Within PBEsol+D3(BJ), Cu2HgI4 (P-42m) (remark: doubtful: it includes the strain energy of another functional's geometry) is found to have an energy of formation of -0.46 eV/atom.

Within r2SCAN, antiperovskite AlLa<sub>3</sub>N is found to have an energy of formation of -0.92 eV/atom.